Simulation summary

With SCAN, we obtain for SrCa2Mg3O6 in C2/m, #12 (remark: doubtful: it includes the strain energy of another functional's geometry) an enthalpy of mixing ΔH_mix from the C2/m end members SrCa5O6 and SrMg5O6 of 63.35 meV per atom.